Calculated properties

## Pd2CuAg4Au2 (No. 12), (201)-oriented surface
RPBE results
E_ads(O) from RPBE: 1.65 eV
*OOH adsorption energy ΔE from RPBE: 3.94 eV
energy of adsorption of O minus that of OOH using the Hammer–Hansen–Nørskov revised PBE (RPBE) functional: -2.29 eV

## RaAc2Pd2Pt (No. 63), (010)-oriented surface
RPBE results
E_ads(O) from RPBE: -0.45 eV

## Au3Bi5Sb (No. 157), (0001)-oriented surface
RPBE results
E_ads(O) from RPBE: 1.20 eV
*OH adsorption energy ΔE from RPBE: 0.42 eV
energy of adsorption of O minus that of OH using the Hammer–Hansen–Nørskov revised PBE (RPBE) functional: 0.77 eV

## CsNaPd4As4 (No. 38), (100)-oriented surface
RPBE results
E_ads(O) from RPBE: 0.37 eV

## AuCu3-type TmPt3, (111)-oriented surface
RPBE results
E_ads(O) from RPBE: 0.52 eV
*CO adsorption energy ΔE from RPBE: -1.62 eV
energy of adsorption of O minus that of CO using the Hammer–Hansen–Nørskov revised PBE (RPBE) functional: 2.14 eV

## PdPtCu (P3m1), (0001) surface
RPBE results
E_ads(O) from RPBE: 1.69 eV
*OH adsorption energy ΔE from RPBE: 1.13 eV
energy of adsorption of O minus that of OH using the Hammer–Hansen–Nørskov revised PBE (RPBE) functional: 0.56 eV